M-phase (P21/c) ZrO2 (111) film with 3 layers of metal ions and vacuum on both sides, unpassivated | HSE06 on r2SCAN+rVV10 geometries (remark: not checked against measurements) | surface energy (mean of both faces) 1.23 J/m2 | energy relative to the bulk monoclinic (P21/c) phase 630.7 meV per cation | magnitude of the difference between its faces' vacuum levels 0.00 eV
M-phase (P21/c) HfO2 (001) film with 6 layers of metal ions and vacuum on both sides, 1 O removed per 26 Å² of each surface, with 2 Cl added in place of each | r2SCAN on r2SCAN+rVV10 geometries (remark: not checked against measurements) | surface energy (mean of both faces, relative to the crystal and free HCl and H2O at 0 K) 0.81 J/m2 | energy relative to the bulk monoclinic (P21/c) phase and free HCl and H2O at 0 K 223.3 meV per cation | energy change from the bare film (per O replaced by 2 Cl, taking up HCl and giving off H2O, negative if favorable) -1.568 eV | magnitude of the difference between its faces' vacuum levels 0.00 eV
a free-standing (100) film of 4 cation layers cut from rock salt (Fm-3m) AlN, bare | LDA on r2SCAN+rVV10 geometries (remark: not checked against measurements) | surface energy (mean of both faces) 1.71 J/m2 | energy relative to the bulk wurtzite (P63mc) phase 621.5 meV per cation | energy of the crystal that it was cut from relative to the bulk wurtzite (P63mc) phase 188.1 meV per cation | magnitude of the difference between its faces' vacuum levels 0.00 eV
unsupported (100) nanosheet comprising 16 cationic layers of t-Hf0.5Zr0.5O2 (P42/nmc), orientation given in the axes of a 3.6 × 3.6 × 5.2 Å cell, Hf planes alternating with Zr planes, both faces clean | LDA on r2SCAN+rVV10 geometries (remark: not checked against measurements) | surface energy (mean of both faces) 1.56 J/m2 | energy relative to the bulk monoclinic (P21/c) phase 310.3 meV per cation | energy of the crystal that it was cut from relative to the bulk monoclinic (P21/c) phase 84.5 meV per cation | magnitude of the difference between its faces' vacuum levels 0.00 eV
unsupported 5-cation-layer slab model of the rutile (P42/mnm) TiO2 (001) surface, unpassivated | HSE06 on r2SCAN+rVV10 geometries (remark: not checked against measurements) | surface energy (mean of both faces) 1.75 J/m2 | magnitude of the difference between its faces' vacuum levels 0.00 eV
NbAl3(001) surface (space group I4/mmm), outer planes as cut: AlNb/Al2/AlNb/Al2 at depths of 0.0/2.2/4.3/6.5 Å, axes: 3.8 × 3.8 × 8.6 Å | rev-vdW-DF2 (remark: not checked against measurements) | surface energy (at mid-range chemical potentials) 2.48 J/m2 | surface energy (Al-poor limit) 2.21 J/m2 | surface energy (Al-rich limit) 2.75 J/m2